Simulation summary

| compound | space group | system | theory | remark | result |
|---|---|---|---|---|---|
| Al3Sc (scandium trialuminide) | Pm-3m | W impurity, chemical-potential range limited by precipitation of the pure elements or by vacancies forming spontaneously, without other compounds as competing phases | PBEsol on r²SCAN geometries | the same calculation in r2SCAN missed its lab check | Q (V_Al mechanism, equilibrium, Al-rich, from the most stable site) 4.57 eV; equilibrium E_a for Al-vacancy-assisted diffusion from the ground-state site, Sc-rich 3.00 eV |
| CuAl2 | I4/mcm | dissolved Ga, rich limits set by the pure elements or spontaneous vacancies, ignoring other compounds | r2SCAN meta-GGA | this method missed its lab check; this route is in doubt | equilibrium E_a for Al-vacancy-assisted diffusion from the ground-state site, Cu-rich 1.66 eV; Q (V_Al mechanism, equilibrium, Al-rich, from the most stable site) 1.90 eV |
| TiAl3 (titanium trialuminide) | I4/mmm | In impurity, chemical-potential range limited by precipitation of the pure elements or by vacancies forming spontaneously, without other compounds as competing phases | optB86b-vdW on r²SCAN geometries | the same calculation in r2SCAN missed its lab check; this route is in doubt | equilibrium E_a for Al-vacancy-assisted diffusion from the ground-state site, Ti-rich 2.47 eV; Q (V_Al mechanism, equilibrium, Al-rich, from the most stable site) 3.01 eV |